Computed values

We ran HSE06 hybrid DFT on TiSn4O6 in P-421c and found that its computed smallest direct gap is 1.91 eV. As measured, SrTiO3 (cubic perovskite, Pm-3m) has a smallest direct gap of 3.75 eV (Γ-Γ). We ran r2SCAN+U+rVV10 on SrTiO3 in R-3 and found that its computed smallest direct gap is 4.25 eV. When TlCrS2 in No. 166 is calculated with HSE06 hybrid DFT, the computed smallest direct gap is 1.68 eV. When K4Na14Ba9O18 in No. 12 is calculated with HSE06 hybrid DFT, the computed smallest direct gap is 4.04 eV. We ran r2SCAN+U on K2Os2O9 in No. 2 and found that its computed smallest direct gap is 1.69 eV. We ran HSE06 hybrid DFT on Ac4PoTe5 in P21/c and found that its computed smallest direct gap is 0.91 eV. We ran HSE06 hybrid DFT on Cu3Sc2AlO6 in No. 12 and found that its computed smallest direct gap is 3.71 eV. When InPO4 (Cmcm) is measured, the density is 4.9 g/cm³ (orthorhombic, 298 K). We ran HSEsol on CrVO4-type InPO4 and found that its computed smallest direct gap is 4.89 eV, its ρ is 4.87 g/cc and its decomposition energy (negative if stable) is -55 meV atom⁻¹.